DFT results

At the DFT (r2SCAN) level, ReTa4Sb11O32 (P1, #1) (no spin) shows a cell volume per atom of 13.4 Å³ per atom. According to DFT (r2SCAN), Ti16AgLu15O56 (C2/m, #12) has a formation energy from the elements of -3.48 eV per atom. According to r2SCAN+rVV10, VLi2F6 (P-1, #2) (remark: the magnetic order is undecided) has a site magnetic moment (max.) of 0.79 μ_B, a volume magnetization μ_0M of 0.13 T and an energy by which FM order is favored over the best competing order of 0.0 meV per magnetic atom. At the hybrid DFT (HSE06) level, MgP2H4 (I-42d) shows a calculated direct band gap of 4.35 eV and a mass per unit volume of 0.97 g/cm³. According to hybrid DFT (HSE06), NaLiCuPO4 (P32) has a calculated direct band gap of 4.49 eV, a mass per unit volume of 3.18 g/cm³ and an energy relative to competing phases of 68 meV atom⁻¹. At the DFT (r2SCAN) level, TmTe2 (Pnnm) shows a cell volume per atom of 34.2 Å³ per atom. According to DFT (r2SCAN), KTlIn6Ga4O16 (P2/m) has a shear modulus μ of 65 GPa and a Young's modulus E of 172 GPa. At the hybrid DFT (HSE06) level, Ca2YAgAsBr5 (P3m1) shows a calculated E_gap of 1.16 eV. At the DFT (r2SCAN) level, RhBa2H6 (I4/mmm, #139) shows a magnetic moment of 0.00 Bohr magnetons per atom. According to DFT (r2SCAN), NaO2 (Pnma, #62) has a compression modulus of 35 GPa. According to r2SCAN+rVV10, the (001) surface of Pb2SrS3 (Immm, #71) has a surface energy γ of 0.45 J m⁻². At the r2SCAN+rVV10 level, GeS (Pm, #6) shows a formation energy from the elements of -0.26 eV per atom. In the lab, GeS (Pnma) shows a formation enthalpy of -69 kJ/mol (298 K).